Relaxed structures from a DFT study of EtOH adsorbed on GaN(10-10), with one OH on each top Ga and one H on each top N

They can include metastable forms and reference structures, such as a clean host or a free molecule. Learned potentials proposed many of the starting structures, and made any amorphous part.

A slab (C2Ga48H30N48O13), relaxed in r2SCAN+rVV10 with the first 66 atoms held:
141
Lattice="10.8451 0 0 -4.9375 9.0948 0 0 0 35" pbc="T T F"
H 3.904 1.335 5
H 6.695 2.85 5.001
H -1.358 4.366 5.001
H 1.434 5.881 5.001
H 4.227 7.397 5
H -3.826 8.913 5
O 1.875 0.175 5.474
O 4.667 1.692 5.474
O 7.458 3.207 5.474
O -0.595 4.723 5.474
O 2.197 6.238 5.474
O 4.99 7.754 5.474
H 8.355 1.286 6.27
H 0.302 2.801 6.27
H 3.094 4.317 6.27
H 5.886 5.833 6.27
H -2.167 7.349 6.27
H 0.626 8.865 6.27
Ga 1.416 0.73 7.147
Ga 4.208 2.245 7.147
Ga 7 3.761 7.147
Ga -1.053 5.277 7.147
Ga 1.739 6.793 7.147
Ga 4.531 8.308 7.147
N 8.535 0.926 7.213
N 0.482 2.442 7.213
N 3.275 3.957 7.213
N 6.067 5.473 7.213
N -1.986 6.989 7.213
N 0.806 8.505 7.213
Ga 6.812 0.773 8.089
N 3.098 0.956 8.089
Ga -1.241 2.288 8.089
N 5.89 2.471 8.09
Ga 1.551 3.804 8.089
N -2.163 3.987 8.09
Ga 4.343 5.32 8.089
N 0.629 5.503 8.089
Ga -3.71 6.836 8.089
N 3.421 7.019 8.089
Ga -0.918 8.352 8.089
N -4.632 8.535 8.089
Ga 0.002 0.001 9.917
N 7.124 0.199 9.915
Ga 2.794 1.516 9.917
N -0.929 1.715 9.915
Ga 5.586 3.032 9.918
N 1.863 3.231 9.915
Ga -2.467 4.548 9.918
N 4.656 4.747 9.915
Ga 0.325 6.064 9.917
N -3.397 6.262 9.915
Ga 3.117 7.58 9.917
N -0.605 7.778 9.915
Ga 5.424 0.001 10.837
N 1.702 0.199 10.839
Ga 8.216 1.518 10.838
N 4.494 1.715 10.839
Ga 0.163 3.033 10.837
N 7.285 3.231 10.84
Ga 2.955 4.549 10.837
N -0.767 4.746 10.839
Ga 5.747 6.064 10.838
N 2.025 6.262 10.839
Ga -2.306 7.58 10.837
N 4.817 7.778 10.839
Ga 1.397 0.757 12.671
N 8.523 0.957 12.668
Ga 4.19 2.277 12.67
N 0.466 2.47 12.666
Ga 6.98 3.792 12.674
N 3.259 3.987 12.661
Ga -1.073 5.307 12.671
N 6.056 5.507 12.675
Ga 1.72 6.824 12.668
N -2.008 7.017 12.676
Ga 4.515 8.338 12.671
N 0.792 8.536 12.665
Ga 6.82 0.762 13.584
N 3.099 0.956 13.588
Ga -1.234 2.278 13.586
N 5.889 2.473 13.596
Ga 1.559 3.791 13.581
N -2.165 3.992 13.598
Ga 4.348 5.307 13.581
N 0.63 5.505 13.589
Ga -3.701 6.816 13.616
N 3.42 7.021 13.586
Ga -0.909 8.339 13.581
N -4.629 8.53 13.596
Ga -0.008 0.015 15.417
N 7.128 0.198 15.41
Ga 2.787 1.534 15.411
N -0.925 1.712 15.411
Ga 5.574 3.057 15.423
N 1.865 3.227 15.402
Ga -2.47 4.556 15.43
N 4.649 4.747 15.397
Ga 0.322 6.081 15.414
Ga 3.11 7.593 15.411
N -0.598 7.781 15.405
N -3.395 6.258 15.477
N 1.716 0.176 16.288
Ga 8.235 1.486 16.345
N 4.509 1.687 16.291
Ga 0.186 2.997 16.345
N 7.301 3.195 16.287
Ga 2.97 4.513 16.35
N -0.737 4.713 16.278
N 2.045 6.232 16.286
N 4.828 7.754 16.283
Ga 0.505 9.075 16.339
Ga 5.732 6.03 16.385
Ga -2.275 7.574 16.363
H 1.522 0.519 17.235
H 4.301 2.032 17.234
H -0.93 4.988 17.243
H 1.851 6.571 17.233
H 4.629 8.085 17.232
H 7.184 3.513 17.254
O 8.451 0.822 18.029
O 0.409 2.349 18.033
O 3.164 3.823 18.022
O 0.72 8.392 18.022
O 5.636 5.428 18.089
O -1.859 7.128 18.091
H 3.911 4.278 18.444
H -1.02 7.544 18.357
H 9.193 1.249 18.478
H 1.166 2.772 18.462
H 6.496 5.247 18.51
H 1.435 8.83 18.503
H -2.269 5.674 18.699
O 8.218 4.753 18.802
H 7.395 2.434 19.768
H -1.299 3.694 19.985
C -2.267 4.203 20.076
C 7.505 3.231 20.508
H 6.546 3.74 20.621
H -2.16 5.013 20.805
H 7.767 2.77 21.462

A slab (C2Ga48H30N48O13), relaxed in r2SCAN+rVV10 with the first 66 atoms held:
141
Lattice="10.8451 0 0 -4.9375 9.0948 0 0 0 35" pbc="T T F"
H 3.904 1.335 5
H 6.695 2.85 5.001
H -1.358 4.366 5.001
H 1.434 5.881 5.001
H 4.227 7.397 5
H -3.826 8.913 5
O 1.875 0.175 5.474
O 4.667 1.692 5.474
O 7.458 3.207 5.474
O -0.595 4.723 5.474
O 2.197 6.238 5.474
O 4.99 7.754 5.474
H 8.355 1.286 6.27
H 0.302 2.801 6.27
H 3.094 4.317 6.27
H 5.886 5.833 6.27
H -2.167 7.349 6.27
H 0.626 8.865 6.27
Ga 1.416 0.73 7.147
Ga 4.208 2.245 7.147
Ga 7 3.761 7.147
Ga -1.053 5.277 7.147
Ga 1.739 6.793 7.147
Ga 4.531 8.308 7.147
N 8.535 0.926 7.213
N 0.482 2.442 7.213
N 3.275 3.957 7.213
N 6.067 5.473 7.213
N -1.986 6.989 7.213
N 0.806 8.505 7.213
Ga 6.812 0.773 8.089
N 3.098 0.956 8.089
Ga -1.241 2.288 8.089
N 5.89 2.471 8.09
Ga 1.551 3.804 8.089
N -2.163 3.987 8.09
Ga 4.343 5.32 8.089
N 0.629 5.503 8.089
Ga -3.71 6.836 8.089
N 3.421 7.019 8.089
Ga -0.918 8.352 8.089
N -4.632 8.535 8.089
Ga 0.002 0.001 9.917
N 7.124 0.199 9.915
Ga 2.794 1.516 9.917
N -0.929 1.715 9.915
Ga 5.586 3.032 9.918
N 1.863 3.231 9.915
Ga -2.467 4.548 9.918
N 4.656 4.747 9.915
Ga 0.325 6.064 9.917
N -3.397 6.262 9.915
Ga 3.117 7.58 9.917
N -0.605 7.778 9.915
Ga 5.424 0.001 10.837
N 1.702 0.199 10.839
Ga 8.216 1.518 10.838
N 4.494 1.715 10.839
Ga 0.163 3.033 10.837
N 7.285 3.231 10.84
Ga 2.955 4.549 10.837
N -0.767 4.746 10.839
Ga 5.747 6.064 10.838
N 2.025 6.262 10.839
Ga -2.306 7.58 10.837
N 4.817 7.778 10.839
Ga 1.395 0.759 12.672
N 8.525 0.959 12.672
Ga 4.19 2.276 12.67
N 0.463 2.47 12.672
Ga 6.983 3.791 12.673
N 3.263 3.989 12.664
Ga -1.073 5.305 12.672
N 6.055 5.505 12.669
Ga 1.721 6.823 12.669
N -2.004 7.017 12.667
Ga 4.514 8.339 12.672
N 0.79 8.534 12.662
Ga 6.817 0.76 13.579
N 3.098 0.955 13.589
Ga -1.233 2.273 13.607
N 5.889 2.474 13.593
Ga 1.561 3.793 13.578
N -2.163 3.986 13.599
Ga 4.354 5.306 13.585
N 0.629 5.504 13.59
Ga -3.701 6.823 13.593
N 3.423 7.017 13.589
Ga -0.91 8.337 13.582
N -4.633 8.538 13.601
Ga -0.007 0.016 15.429
N 7.12 0.192 15.392
Ga 2.79 1.53 15.412
Ga 5.581 3.046 15.421
N 1.876 3.232 15.399
Ga -2.475 4.558 15.426
N 4.663 4.748 15.415
Ga 0.315 6.082 15.414
N -3.396 6.26 15.422
Ga 3.108 7.598 15.411
N -0.608 7.776 15.406
N -0.928 1.715 15.456
N 1.722 0.173 16.297
N 4.513 1.681 16.288
Ga 0.196 3.019 16.35
N 7.301 3.196 16.294
Ga 2.973 4.525 16.338
N -0.747 4.72 16.287
N 2.043 6.233 16.286
N 4.829 7.752 16.297
Ga 0.504 9.059 16.348
Ga 8.206 1.474 16.374
Ga 5.76 6.04 16.358
Ga -2.287 7.55 16.356
H 1.54 0.512 17.246
H 4.316 2.018 17.236
H 7.139 3.53 17.249
H -0.953 5.044 17.238
H 1.838 6.581 17.229
H 4.621 8.093 17.241
O 8.282 0.678 18.01
O 3.188 3.838 18.019
O 5.969 5.381 18.044
O -2.05 6.896 18.04
O 0.715 8.37 18.019
O 0.626 2.507 18.06
H 1.461 2.928 18.33
H 1.496 8.788 18.417
H 3.889 4.289 18.506
H 6.697 5.823 18.501
H -1.305 7.337 18.473
H 8.538 1.352 18.664
H -0.796 2.954 18.887
O 9.084 3.093 19.04
H 6.732 3.858 19.944
H -1.867 4.97 19.912
C -1.977 3.914 20.191
C 7.476 3.649 20.716
H 7.373 2.608 21.025
H -1.227 3.683 20.955
H 7.262 4.288 21.575

A slab (C2Ga48H30N48O13), relaxed in r2SCAN+rVV10 with the first 66 atoms held:
141
Lattice="10.8451 0 0 -4.9375 9.0948 0 0 0 35" pbc="T T F"
H 3.904 1.335 5
H 6.695 2.85 5.001
H -1.358 4.366 5.001
H 1.434 5.881 5.001
H 4.227 7.397 5
H -3.826 8.913 5
O 1.875 0.175 5.474
O 4.667 1.692 5.474
O 7.458 3.207 5.474
O -0.595 4.723 5.474
O 2.197 6.238 5.474
O 4.99 7.754 5.474
H 8.355 1.286 6.27
H 0.302 2.801 6.27
H 3.094 4.317 6.27
H 5.886 5.833 6.27
H -2.167 7.349 6.27
H 0.626 8.865 6.27
Ga 1.416 0.73 7.147
Ga 4.208 2.245 7.147
Ga 7 3.761 7.147
Ga -1.053 5.277 7.147
Ga 1.739 6.793 7.147
Ga 4.531 8.308 7.147
N 8.535 0.926 7.213
N 0.482 2.442 7.213
N 3.275 3.957 7.213
N 6.067 5.473 7.213
N -1.986 6.989 7.213
N 0.806 8.505 7.213
Ga 6.812 0.773 8.089
N 3.098 0.956 8.089
Ga -1.241 2.288 8.089
N 5.89 2.471 8.09
Ga 1.551 3.804 8.089
N -2.163 3.987 8.09
Ga 4.343 5.32 8.089
N 0.629 5.503 8.089
Ga -3.71 6.836 8.089
N 3.421 7.019 8.089
Ga -0.918 8.352 8.089
N -4.632 8.535 8.089
Ga 0.002 0.001 9.917
N 7.124 0.199 9.915
Ga 2.794 1.516 9.917
N -0.929 1.715 9.915
Ga 5.586 3.032 9.918
N 1.863 3.231 9.915
Ga -2.467 4.548 9.918
N 4.656 4.747 9.915
Ga 0.325 6.064 9.917
N -3.397 6.262 9.915
Ga 3.117 7.58 9.917
N -0.605 7.778 9.915
Ga 5.424 0.001 10.837
N 1.702 0.199 10.839
Ga 8.216 1.518 10.838
N 4.494 1.715 10.839
Ga 0.163 3.033 10.837
N 7.285 3.231 10.84
Ga 2.955 4.549 10.837
N -0.767 4.746 10.839
Ga 5.747 6.064 10.838
N 2.025 6.262 10.839
Ga -2.306 7.58 10.837
N 4.817 7.778 10.839
Ga 1.396 0.759 12.672
N 8.523 0.959 12.671
Ga 4.19 2.276 12.67
N 0.463 2.47 12.672
Ga 6.983 3.791 12.673
N 3.263 3.989 12.664
Ga -1.073 5.305 12.672
N 6.054 5.504 12.669
Ga 1.721 6.823 12.67
N -2.004 7.018 12.667
Ga 4.513 8.339 12.672
N 0.79 8.534 12.664
Ga 6.817 0.759 13.582
N 3.099 0.954 13.588
Ga -1.234 2.273 13.604
N 5.888 2.474 13.593
Ga 1.561 3.794 13.577
N -2.163 3.986 13.597
Ga 4.354 5.307 13.586
N 0.629 5.505 13.591
Ga -3.702 6.822 13.592
N 3.423 7.018 13.591
Ga -0.91 8.336 13.584
N -4.634 8.537 13.599
Ga -0.007 0.015 15.427
N 7.121 0.194 15.399
Ga 2.79 1.531 15.41
Ga 5.579 3.048 15.421
N 1.876 3.233 15.396
Ga -2.474 4.559 15.425
N 4.66 4.748 15.415
Ga 0.315 6.081 15.417
N -3.397 6.26 15.421
Ga 3.108 7.598 15.414
N -0.609 7.775 15.41
N -0.93 1.713 15.451
N 1.721 0.173 16.29
N 4.512 1.681 16.289
Ga 0.197 3.012 16.345
N 7.299 3.202 16.291
Ga 2.972 4.525 16.34
N -0.744 4.715 16.286
N 2.042 6.233 16.289
N 4.829 7.752 16.3
Ga 8.205 1.482 16.372
Ga 5.761 6.037 16.36
Ga -2.291 7.552 16.354
Ga 0.503 9.059 16.351
H 1.536 0.518 17.237
H 4.314 2.02 17.235
H 7.135 3.538 17.246
H -0.957 5.019 17.241
H 1.838 6.581 17.232
H 4.629 8.09 17.247
O 8.283 0.734 18.029
O 0.643 2.447 18.036
O 3.181 3.838 18.021
O 5.966 5.372 18.043
O -2.081 6.903 18.043
O 0.715 8.369 18.023
H 1.464 2.886 18.32
H 1.483 8.798 18.432
H 3.891 4.28 18.504
H 6.695 5.814 18.497
H -1.354 7.354 18.493
H 8.522 1.422 18.671
H -0.764 2.933 18.872
O -1.695 3.23 19.014
H -0.253 5.487 19.447
H -2.584 4.76 20.012
C -1.738 4.086 20.159
C -0.457 4.875 20.329
H 0.395 4.21 20.492
H 8.909 3.489 21.057
H -0.532 5.543 21.189
